Computed values

We ran HSE06+D3(BJ) on ZrTaSn2S8 (P2/m, no. 10) (lattice fixed to that of ZrTaSn2Se8) and found that its calculated band gap is 0.00 eV.

We ran HSE06 on Pb2CdS3 (I4/mmm, no. 139) (+1% biaxial strain parallel to (110)) and found that its strain normal to the (110) plane is -0.229 %.